DFT results

An O atom (bonded to 2 Si at 1.59 Å with an angle of 146°; 1.9 Å into the amorphous SiO2 from the SiO2/HfO2 interface nearest the channel's upper face) in a stack of HfO$_{2}$/SiO$_{2}$ gate stack on Si(110) was studied in HSE06 ΔSCF (remark: atoms' shifts narrowly missed their lab check; one small model of the interface), where its O 1s CLS (ref. mean BE inside a-SiO$_{2}$ on the upper channel surface) equals 0.33 eV. A cobalt interstitial in monoclinic hafnium dioxide (overall spin moment 2 μB when the defect charge is +1, 1 μB when it is 0, metastable arrangement when it is 0) was studied in HISS + one-dimensional multiphonon theory with HSE06 coupling (remark: near or past the s-wave limit, so it only shows fast capture; such values missed their lab check badly, and real capture can be far faster), where its direct MPE electron capture cross section at room temperature (initial charge +1) equals 3.6e-13 cm². gaseous In(iPr)2 (name: diisopropylindium) was studied in binary-encounter-Bethe (BEB) theory on Hartree-Fock orbitals with an ωB97M-V threshold (remark: not checked against measurements), where its total electron ionization (EI) cross-section maximum equals 21.1 Å² and its electron energy E$_{max}$ at peak ionization cross section equals 72 eV. Aluminum replacing carbon in 4H-carborundum in P6$_{3}$mc, No. 186 (4H polytype, C(h) site, q = -1, no phonon-carrier scattering, directionally averaged) was studied in r²SCAN + T-matrix and Boltzmann transport (remark: this method missed its lab check on dopants that give free carriers; the defect's scattering is probably a little low), where its 300 K lattice thermal conductivity at a defect density of 1E17 cm-3 equals 427 W/mK, its phonon thermal conductivity at room temperature and a defect density of 1 × 10¹⁸ cm⁻³ equals 417 W/mK, its lattice thermal conductivity κ$_{l}$ (300 K, 1e19 defects/cm³) equals 352 W/mK and its phonon thermal conductivity at room temperature and a defect density of 1 × 10²⁰ cm⁻³ equals 208 W/mK.